Calculated properties

1. RbLuS2 (space group R-3m), neutral Rb interstitial, 28-atom cell, from the pure elements: r²SCAN+rVV10 (remark: doubtful: it includes the strain energy of another functional's geometry) formation energy 3.05 eV
2. hexagonal Mn-Ir compound Mn3Ir(10-10) slab (space group P63/mmc), 13.4 Å slab: r²SCAN+rVV10 (remark: doubtful) specific surface energy 3.32 J m⁻²